{"compound": "Pd4BiAs", "space_group": "#15", "method": "r2SCAN", "reflectivity at 450 nm [%]": 50, "reflectivity at 550 nm [%]": 53, "reflectivity at 633 nm [%]": 55, "reflectivity at 650 nm [%]": 56}
{"compound": "CsZn2Br5", "space_group": "P21/m", "method": "r2SCAN + SOC", "SOC-induced valence-band spin splitting [meV]": 0.00, "linear-in-k valence-band spin-splitting parameter [eV Å]": 0.00, "conduction-band spin splitting [meV]": 0.00, "spin-splitting coefficient α for conduction electrons [eV Å]": 0.00}
{"compound": "Ra2PuSnO6", "space_group": "#225", "method": "r2SCAN+U", "mean atoms-in-molecules (AIM) charge on Ra [e]": 1.61, "mean atoms-in-molecules (AIM) charge on Pu [e]": 2.41, "mean atoms-in-molecules (AIM) charge on Sn [e]": 2.53, "mean atoms-in-molecules (AIM) charge on O [e]": -1.36}
{"compound": "LiCoUS3", "space_group": "#11", "method": "r2SCAN shifted to the HSE06 gap", "RI (long-wavelength limit)": 3.12, "high-frequency dielectric constant ε_∞": 9.71, "refractive index at 589 nm": 3.34, "birefringence in the long-wavelength limit": 0.723, "birefringence at 589 nm": 1.047, "E_onset (direct absorption, α = 1/μm) [eV]": 1.12}